Simulation summary

Task: estimate the PBEsol on HSE06 geometries result for chromium substituting for silicon (Cr_Si) in 4H-CSi (4H polytype, charge -2, spin 2, on the quasi-cubic site of Si, about C3v symmetry).
Answer: total spin-up minus spin-down population of the C atoms 0.39 electrons, total spin-up minus spin-down population of the Cr atoms 3.01 electrons and total spin-up minus spin-down population of the Si atoms 0.60 electrons

Q: What does PBEsol on HSE06 geometries give for substitutional nitrogen (N_C) in diamond (C) (0 charge state, S = 1/2, near-C3v symmetry)?
A: The total spin-up minus spin-down population of the C atoms is 0.82 electrons and the total spin-up minus spin-down population of the N atoms is 0.18 electrons.

Q: What does HSE06 hybrid DFT give for carbon substituting for oxygen (C_O) in ferroelectric orthorhombic HfO2 (q = -1, S = 1/2, 4-fold coordinated O site with a mean Hf–O distance of 2.18 Å, approximate C1 symmetry) (remark: the electron may be partly the host's own)?
A: The total spin-up minus spin-down population of the C atoms is 0.67 electrons, the total spin-up minus spin-down population of the Hf atoms is 0.13 electrons and the total spin-up minus spin-down population of the O atoms is 0.20 electrons.

Task: estimate the DD-PBE0 on HSE06 geometries result for carbon substituting for silicon complexed with the oxygen self-interstitial (C_Si–O_i) in α-quartz O2Si (spin-1/2 center with charge +1 and roughly C1 symmetry).
Answer: total spin-up minus spin-down population of the C atoms 0.00 electrons, total spin-up minus spin-down population of the O atoms 1.00 electrons and total spin-up minus spin-down population of the Si atoms 0.00 electrons

Task: estimate the DD-PBE0 on HSE06 geometries result for carbon substituting for nitrogen complexed with carbon substituting for nitrogen (C_N–C_N) in beta-N4Si3 (P63/m) (charge -1, spin 1/2, on the N site with 3 Si at a mean 1.73 Å and the N site with 3 Si at a mean 1.73 Å, about C3h symmetry) (remark: this charge is never the stable one).
Answer: total spin-up minus spin-down population of the C atoms 0.82 electrons, total spin-up minus spin-down population of the N atoms 0.10 electrons and total spin-up minus spin-down population of the Si atoms 0.08 electrons

Q: What does PBEsol on HSE06 geometries give for an interstitial carbon atom (C_i) in m-O2Zr (spin-1/2 center with charge +3 and roughly C1 symmetry) (remark: this charge is never the stable one)?
A: The total spin-up minus spin-down population of the C atoms is 0.52 electrons, the total spin-up minus spin-down population of the O atoms is 0.39 electrons and the total spin-up minus spin-down population of the Zr atoms is 0.08 electrons.

Task: estimate the DD-PBE0 on HSE06 geometries result for carbon substituting for nitrogen complexed with an oxygen-site vacancy (C_N–V_O) in N2OSi2 (Cmc21) (spin-1/2 center with charge +2 and roughly C1 symmetry).
Answer: total spin-up minus spin-down population of the C atoms 0.81 electrons, total spin-up minus spin-down population of the N atoms 0.08 electrons, total spin-up minus spin-down population of the O atoms 0.06 electrons and total spin-up minus spin-down population of the Si atoms 0.05 electrons

Task: estimate the PBEsol on HSE06 geometries result for substitutional carbon complexed with substitutional zinc (C_Si–Zn_Si) in Si-I (net charge 0, S = 1 spin state, roughly trigonal (C_3v)).
Answer: total spin-up minus spin-down population of the C atoms 0.02 electrons, total spin-up minus spin-down population of the Si atoms 1.81 electrons and total spin-up minus spin-down population of the Zn atoms 0.17 electrons